First-principles data

When Na3TaO4 in P2/c is calculated with r²SCAN, the density is 5.42 g/cm³, the energy above competing phases is 5 meV/atom and the cohesive energy is 5.33 eV/atom.

We ran r²SCAN on CuSrTeF in P2₁/m and found that its volume is 20.7 Å³/atom.